Calculations on a nanosheet of Au₂F₈Mg (C2/m) (2L) with r²SCAN+rVV10 yield a cleavage energy E_cl of 0.39 J m-2.
With r²SCAN, we obtain for Mg₂TiZr (P4mm) a volume per atom of 21.3 Å3/atom.
Calculations on Pb2Sn4CdHgTe8 (Fmmm) with SevenNet-0 (machine-learned potential) yield a polycrystalline transverse sound velocity of 1.526 km s⁻¹ and a θ_D^el of 158.9 K.
Calculations on Ag₃Ca₂Sc (P4/mmm) with HLE17 yield a density of states within about 0.4 eV of the Fermi energy of 0.900 states/eV per atom.
Calculations on Al₄BaS₆Se (P1) (intermediate pair configuration) with r²SCAN-L (remark: doubtful: it includes the strain energy of another functional's geometry) yield an E(pair) − E(isolated defects) of -0.023 eV.
Calculations on Cl substituting for Se (site 2 of 5) in Zn7Se5Te2 (R3m) (1 in 15) with HSE06 (remark: doubtful: it includes the strain energy of another functional's geometry) yield an energy of substitution of 1.55 eV.
Calculations on cadmium substituting for aluminum in B8 aluminum arsenide (1/24 substitution) with r²SCAN+rVV10 yield a density of states within about 0.4 eV of the Fermi energy of 0.235 states/eV per atom.
Calculations on AlCo₅(10-10) (P-62m) (t_film = 7.4 Å) with PBEsol yield a surface formation energy of 2.93 J m-2.
Calculations on Ag₅Ba₆Pd(010) (Cmmm) (t_film = 16.7 Å) with HSE06 yield a calculated energy gap of 0.00 eV.
With r²SCAN, we obtain for neutral oxygen at an interstitial site in Cs₂HfLi₂Se₄ (C222) (supercell size: 36 atoms, reference: pure elements) a defect formation energy of -1.29 eV.
With r²SCAN, we obtain for boron substituting for carbon in CLiO₂ (P2₁/c) (1/8 substitution) a calculated HOMO-LUMO gap of 1.500 eV.
With PET-OMAD-S (machine-learned potential), we obtain for AuGe₂In₃Sr₃ (P-62m) a minimum optical phonon frequency ω_min at the Γ point (imaginary modes negative) of 71.52 1/cm.
Calculations on the (010) surface of Sr3InAlSi2 (Imm2) (9.5 Å film) with LDA (remark: doubtful: it includes the strain energy of another functional's geometry) yield a surface formation energy of 1.03 J m-2.
Calculations on Nb₃Ti₄ (I4/mmm) with r²SCAN yield a volume per atom of 17.5 Å3/atom.
With r²SCAN, we obtain for the (001) surface of K2TlCl3 (Immm) (6.7 Å film) a calculated lowest direct band-gap energy E_dir of 4.120 eV.
Calculations on MgO₄Ru (P2₁/c) with SevenNet-l3i5 (machine-learned potential) yield a volume per atom of 11.0 Å3/atom.
With mBEEF, we obtain for HfTiTa2Ge2 (I4mm) a calculated energy gap of 0.00 eV.
Calculations on a film with its surfaces parallel to the (100) planes of In₅Nb₂ (≈10 Å thick, In → Al substitution at the outermost In sites) with PBEsol yield an electron work function of 4.17 eV.
Calculations on Hf4Ti3C3N4 (R3m) with r²SCAN yield a formation enthalpy of -1.56 eV/atom.
Calculations on a neutral niobium vacancy defect (site 3 of 3) in Ge₇Nb₁₀ (P-31m) (34-atom supercell) with HSE06 yield a density of states within about 0.4 eV of the Fermi energy of 0.401 states/eV per atom.
With r²SCAN, we obtain for neutral tin on the silicon site (site 1 of 3) in Ge₆Si₃Sn₇ (Pm) (32-atom supercell) a calculated HOMO-LUMO gap of 0.000 eV.
With HSE06, we obtain for the (010) surface of HfW2RuO8 (Cmm2) (3.4 Å film) an ionization energy of 7.35 eV.
With HSEsol, we obtain for LaRhIn2 (Cmcm) a density of states within about 0.4 eV of the Fermi energy of 0.357 states/eV per atom.
With PBEsol, we obtain for bismuth substituting for tin in Ge₂Si₅Sn (P-42m) (1/4 substitution) (remark: doubtful: two programs disagree under PBEsol) a net spin magnetic moment per cell of 0.002 Bohr magnetons.